Simulation summary

(111) L12 Cu$_3$Pt surface, 4.3 Å thick film | MEAM (force field) | surface formation energy 1.37 J/m^2
(0001) alpha-quartz SiO$_2$ surface, 16.3 Å thick film | DFT-r2SCAN | surface formation energy 2.57 J/m^2 [experimental value: SiO2 (quartz, P3121): mean surface energy = 0.78 J/m² (powder)]
(110) Li$_2$IrGa surface in F$\bar{4}$3m, cubic, 10.5 Å thick film | DFT-PBE (remark: doubtful: it includes the strain energy of another functional's geometry) | surface formation energy 1.07 J/m^2
(110) Mo$_2$CoNi surface in Pmmm, orthorhombic, 4.3 Å thick film | DFT (LDA) | surface formation energy 2.96 J/m^2
(11$\bar{2}$0) Ge$_5$Si$_2$C surface in P3m1, trigonal, 7.5 Å thick film | DFT-PBEsol | surface formation energy 0.54 J/m^2
(010) orthorhombic PbCl$_2$ surface, 9.0 Å thick film | DFT-PBE (remark: doubtful: it includes the strain energy of another functional's geometry) | surface formation energy 0.06 J/m^2
(001) B1 VC surface, 12.5 Å thick film | DFT-PBEsol (remark: doubtful: it includes the strain energy of another functional's geometry) | surface formation energy 1.51 J/m^2 [experimental value: VC (Fm-3m): mean surface energy = 1.35 J/m²]
(001) CoNi$_4$ surface in C2/m, monoclinic, 10.5 Å thick film | EAM (force field) | surface formation energy 2.07 J/m^2
(100) TiSi surface in Cmmm, orthorhombic, 10.9 Å thick film | SevenNet-l3i5 (machine-learned potential) | surface formation energy 1.40 J/m^2
(11$\bar{2}$0) PbGeSi$_4$ surface in P3m1, trigonal, 8.1 Å thick film | DFT-r2SCAN (remark: doubtful: it includes the strain energy of another functional's geometry) | surface formation energy 1.03 J/m^2
(0001) Fe$_3$Ni$_2$ surface in R$\bar{3}$m, rhombohedral, 12.3 Å thick film | DFT-PBEsol (remark: doubtful: it includes the strain energy of another functional's geometry) | surface formation energy 2.55 J/m^2
(100) Pd$_2$GeSi surface in P2$_1$, monoclinic, 9.9 Å thick film | PW91 (remark: doubtful: it includes the strain energy of another functional's geometry) | surface formation energy 0.61 J/m^2
Pb3C2Ge in P3m1, (11-20) surface, 8.0 Å film | DFT-r2SCAN (remark: doubtful: it includes the strain energy of another functional's geometry) | surface formation energy 0.63 J/m^2
TiMoC2 in R-3m, (11-20) surface, 6.1 Å film | WC (remark: doubtful: it includes the strain energy of another functional's geometry) | surface formation energy 3.31 J/m^2
(111) fluorite-type CoSi$_2$ surface, 15.5 Å thick film | PET-OMat-S (machine-learned potential) | surface formation energy 1.28 J/m^2
(010) Li$_2$ScBiS$_4$ surface in C2/m, monoclinic, 9.4 Å thick film | DFT (LDA) (remark: doubtful: it includes the strain energy of another functional's geometry) | surface formation energy 0.94 J/m^2
(111) face-centered cubic Au surface, 9.4 Å thick film | DFT-PBE | surface formation energy 0.73 J/m^2 [experimental value: Au (Fm-3m): mean surface energy = 1.37 J/m² (in ultra high vacuum or helium)]
(110) AgPS$_3$ surface in C2/m, monoclinic, 17.0 Å thick film | DFT-PBE | surface formation energy 0.05 J/m^2
orthorhombic LaTiO3 in Pnma, (001) surface, 8.3 Å film | DFT-PBE (remark: doubtful: it includes the strain energy of another functional's geometry) | surface formation energy 1.15 J/m^2
zinc-blende GaP in F-43m, (110) surface, 9.7 Å film | DFT-PBE | surface formation energy 0.76 J/m^2 [experimental value: surface energy = 1.9 J/m² (zinc-blende, (110) face)]
(100) Mg$_4$ZnS$_5$ surface in C2/m, monoclinic, 21.2 Å thick film | PET-MAD-S 1.6 (machine-learned potential) | surface formation energy 1.27 J/m^2
(010) MoW$_5$ surface in Cmmm, orthorhombic, 13.5 Å thick film | EAM (force field) | surface formation energy 2.62 J/m^2
(001) cubic ZrN surface, 11.4 Å thick film | DFT-PBE (remark: doubtful: it includes the strain energy of another functional's geometry) | surface formation energy 1.30 J/m^2
(100) CdSn$_2$O$_3$ surface in C2/m, monoclinic, 13.7 Å thick film | DFT-PBE | surface formation energy 0.46 J/m^2